Simulation summary

NiZnAl4(112) slab (I4_1/amd, No. 141), no spin by r2SCAN meta-GGA => surface energy γ 1.33 J/m²
Ni8Si (I4/mmm), (211) surface by r2SCAN meta-GGA => surface energy γ 2.38 J/m²
Sc2Ir6B(331) slab (Fm-3m, No. 225) by r2SCAN meta-GGA => surface energy γ 2.80 J/m²
Ba2GeP2(001) slab (P2_1/c, No. 14) by r²SCAN+rVV10 => surface energy γ 0.67 J/m²
SrSb4O11(11-20) slab (P6_322, No. 182) by r2SCAN meta-GGA => surface energy γ 1.34 J/m²
HgCdTeSe(11-20) slab (R3m, No. 160) by r²SCAN+rVV10 => surface energy γ 0.32 J/m²
ZrZn(210) slab (Pm-3m, No. 221) by r²SCAN+rVV10 => surface energy γ 2.22 J/m²
Ba11Mg8Bi14(101) slab (C2/m, No. 12) by r2SCAN meta-GGA => surface energy γ 0.51 J/m²
Ta2NiAs(11-2) slab (P2_1/m, No. 11), no spin by r2SCAN meta-GGA => surface energy γ 1.81 J/m²
SrZnBi2(112) slab (Cmcm, No. 63) by r²SCAN+rVV10 => surface energy γ 0.41 J/m²
Ca3MoO6 (P21/c), (100) surface by r2SCAN meta-GGA => surface energy γ 1.03 J/m²
CsTlMnCl4 (P21/m), (011) surface by r²SCAN+U+rVV10 => surface energy γ 0.20 J/m²
Zr3VFe8(11-26) slab (R3m, No. 160) by r2SCAN meta-GGA => surface energy γ 2.37 J/m²
Ti4GaC2(001) slab (Cmcm, No. 63) by r2SCAN meta-GGA => surface energy γ 2.17 J/m²
Gd2ZrO5(21-1) slab (P2_1/c, No. 14) by r2SCAN meta-GGA (remark: may be polar) => surface energy γ 1.14 J/m²
ScTi2Al5(001) slab (P4/mmm, No. 123) by DFT (PBEsol) => surface energy γ 1.53 J/m²